- ordered CdS0.5Se0.5 (P-4m2), +3% biaxial strain in the (001) plane: DFT (PBEsol) volume 26.8 Å³ per atom
- ZrNiSi2 (Pmn21): SevenNet-0 (machine-learned potential) volume 14.4 Å³ per atom